## Y<sub>2</sub>SnN (space group P6<sub>3</sub>/mmc), oxygen atom occupying a nitrogen lattice site, 1 in 8
DFT-r2SCAN results
energy of substitution: -2.18 eV

## In2GaAlAs4 (space group Pm), Te substituting for As (next to 1 Ga and 3 In), 1 in 16
r2SCAN+D3(BJ)-ATM results
remark: doubtful: it includes the strain energy of another functional's geometry
energy of substitution: 0.92 eV

## RhPtGe<sub>2</sub> (space group Pmn2<sub>1</sub>), silver atom occupying a rhodium lattice site, 1 in 8
DFT-HSE06 results
energy of substitution: 2.37 eV

## θ-TaN (space group P-6m2), Y substituting for Ta, 1 in 18
PET-MAD-S 1.6 (machine-learned potential) results
energy of substitution: -0.21 eV

## niobium disilicide (space group P3<sub>1</sub>12), titanium atom occupying a niobium lattice site, 1 in 9
DFT-r2SCAN results
energy of substitution: -0.04 eV

## AgIn<sub>2</sub>AsS<sub>2</sub> (space group I-4m2), selenium atom occupying an arsenic lattice site, 1 in 5
DFT-PBEsol results
energy of substitution: -0.12 eV

## Cd<sub>3</sub>Hg<sub>3</sub>S<sub>4</sub>Te<sub>2</sub> (space group P3m1), iodine atom occupying a tellurium lattice site (site 1 of 2), 1 in 6
DFT (LDA) results
remark: doubtful: it includes the strain energy of another functional's geometry
energy of substitution: -0.32 eV

## ordered InP<sub>0.375</sub>As<sub>0.625</sub> (space group Cm), lead atom occupying an indium lattice site (site 6 of 6), 1 in 16
DFT-PBEsol results
energy of substitution: 1.17 eV

## SiC<sub>2</sub>N<sub>4</sub> (space group Pn-3m), silver atom occupying a silicon lattice site, 1 in 4
DFT-HSE06 results
energy of substitution: 8.72 eV

## CaZn<sub>3</sub>Al (space group I4mm), nickel atom occupying a zinc lattice site (4-fold site), 1 in 15
AM05 results
remark: doubtful: it includes the strain energy of another functional's geometry
energy of substitution: -0.15 eV

## A15 Mo<sub>3</sub>Ir, cadmium atom occupying a molybdenum lattice site, 1 in 24
DFT-HSE06 results
energy of substitution: 1.04 eV

## MnBi<sub>2</sub>S<sub>4</sub> (space group P-1), aluminum atom occupying a manganese lattice site (site 2 of 2), 1 in 4
MACE-MPA-0 (machine-learned potential) results
remark: not the ground state
energy of substitution: -0.89 eV

## CaYNi<sub>2</sub>As<sub>2</sub> (space group P-3m1), zirconium atom occupying a calcium lattice site, 1 in 4
DFT-HSE06 results
energy of substitution: -0.07 eV

## SiBi<sub>4</sub>Te<sub>7</sub> (space group P-3m1), tin atom occupying a bismuth lattice site (site 1 of 2), 1 in 16
PET-MAD-S 1.6 (machine-learned potential) results
remark: doubtful: it includes the strain energy of another functional's geometry
energy of substitution: -0.08 eV

## Ti<sub>3</sub>Sn (space group Pm-3m), indium atom occupying a tin lattice site, 1 in 8
DFT-r2SCAN results
energy of substitution: 0.53 eV

## Rh<sub>2</sub>NiZn<sub>4</sub> (space group I4/mmm), gold atom occupying a zinc lattice site, 1 in 16
DFT-PBEsol results
energy of substitution: 1.03 eV

## WNiAl<sub>2</sub> (space group Fm-3m), zinc atom occupying a nickel lattice site, 1 in 8
DFT-PBEsol results
energy of substitution: 0.93 eV

## InAlSb2 (space group R3m), Si substituting for Al (site 2 of 2), 1 in 8
rVV10 results
remark: doubtful: it includes the strain energy of another functional's geometry
energy of substitution: 1.32 eV

## In<sub>4</sub>P<sub>2</sub>AsSb (space group Pmm2), germanium atom occupying a phosphorus lattice site (site 3 of 3), 1 in 8
vdW-DF2 results
remark: doubtful: it includes the strain energy of another functional's geometry
energy of substitution: 0.86 eV

## stannite-type CZGeSe, hafnium atom occupying a copper lattice site, 1 in 8
BEEF-vdW results
energy of substitution: -0.38 eV

## Ba<sub>5</sub>Bi<sub>3</sub> (space group P6<sub>3</sub>/mcm), cesium atom occupying a barium lattice site (14-fold site), 1 in 20
DFT-HSE06 results
remark: doubtful: it includes the strain energy of another functional's geometry
energy of substitution: 0.83 eV

## majindeite (Mg<sub>2</sub>Mo<sub>3</sub>O<sub>8</sub>), gallium atom occupying a molybdenum lattice site, 1 in 6
r2SCAN+D3(BJ)-ATM results
remark: doubtful: a label or description may not fit the structure that was computed
energy of substitution: 1.09 eV

## TaNb<sub>2</sub>VN<sub>4</sub> (space group P-6m2), titanium atom occupying a vanadium lattice site, 1 in 4
PET-OMat-S (machine-learned potential) results
energy of substitution: -1.14 eV

## FeZn<sub>2</sub>Al<sub>6</sub> (space group P31m), lithium atom occupying a zinc lattice site, 1 in 12
DFT-HSE06 results
energy of substitution: 0.28 eV

## Ag<sub>2</sub>ZnSnS<sub>3</sub>Te (space group P1), selenium atom occupying a sulfur lattice site (site 2 of 2), 1 in 15
SevenNet-l3i5 (machine-learned potential) results
energy of substitution: 0.06 eV

## HfTeSe<sub>4</sub>, sulfur atom occupying a selenium lattice site (next to 2 Hf and 1 Te) in a sheet, 1 in 24
DFT-r2SCAN results
energy of substitution: -0.26 eV

## Ag<sub>3</sub>CuF<sub>8</sub> (space group R-3m), gold atom occupying a copper lattice site, 1 in 4
DFT-r2SCAN results
remark: doubtful
energy of substitution: 2.81 eV

## Ba2Ga3Sn (space group Pmm2), Zn substituting for Sn, 1 in 4
DFT-HSE06 results
energy of substitution: 1.02 eV

## BaMnP₂Rh (space group I4̄m2), Re_Mn, site fraction 1/5
MACE-MPA-0 (machine-learned potential) results
energy of substitution: 0.43 eV

## Ti<sub>3</sub>Ta<sub>2</sub>NbRu<sub>6</sub> (space group P4mm), tungsten atom occupying a tantalum lattice site (site 2 of 2), 1 in 4
DFT-r2SCAN results
energy of substitution: 1.43 eV

## niobium(IV) selenide (space group P6<sub>3</sub>/mmc), germanium atom occupying a selenium lattice site (site 2 of 2), 1 in 32
TM results
remark: doubtful: it includes the strain energy of another functional's geometry
energy of substitution: 2.44 eV

## TaZn<sub>2</sub> (space group P6<sub>3</sub>/mmc), lithium atom occupying a zinc lattice site (6-fold site), 1 in 24
DFT-HSE06 results
energy of substitution: 0.87 eV